DFT results

(2×1) Si(100) with one hydrogen atom chemisorbed on each atom of the surface dimers, etch step (*O)(*Si)(*SiH)SiF + HF(g) + H2O(g) → (*Si)(*SiH)SiF2···*OH + H2O(g) (HF adding across the Si-O back bond, with H2O as the proton's relay; O inserted in one of its back bonds), 1.18 nm² cell; RPBE//r²SCAN+rVV10 (remark: not checked against measurements); co-adsorption energy of both molecules before reaction (negative if bound) -0.28 eV; reaction energy (from the separated reactants to the separated products) 0.73 eV; reaction energy (from the separated reactants to the separated products, at the best site found) 0.55 eV; reaction energy (from the separated reactants to the adsorbed products, before desorption) 0.38 eV
α-cristobalite SiO2(101) with single silanols (one OH per surface Si) at 4.9 per nm², reaction O-Mg(C5H5)* + H2O + H2O → O-Mg(OH)* + CpH + H2O (co-reactant's ligand exchange; following O-H* + MgCp2 → O-Mg(C5H5)* + CpH; the grafted Mg is bonded to one O and one OH of the surface), 1.63 nm² cell; ωB97M-V//r²SCAN+rVV10 with a CCSD(T) cluster correction (remark: not checked against measurements); co-adsorption energy of both molecules before reaction (negative if bound) -1.86 eV; reaction energy (from the separated reactants to the separated products) -0.11 eV; reaction energy (from the separated reactants to the adsorbed products, before desorption) -1.60 eV; desorption energy of both gaseous products 1.49 eV
β-Si3N4(0001) with OH and NH coverages of 6.0 and 6.0 nm⁻², etch step (*N)SiF3 + HF(g) + NH3(g) → *NH + NH3(g) + SiF4(g) (HF breaking the last Si-N back bond, with NH3 as the proton's relay; once the site has reacted with 2 HF), 1.50 nm² cell; r²SCAN+rVV10 (remark: not checked against measurements; a lower adsorbed state, with the proton already passed, may exist; a proton is already shared or passed in the adsorbed state; the surface is metastable, as it has a lower form); co-adsorption energy of both molecules before reaction (negative if bound) -1.65 eV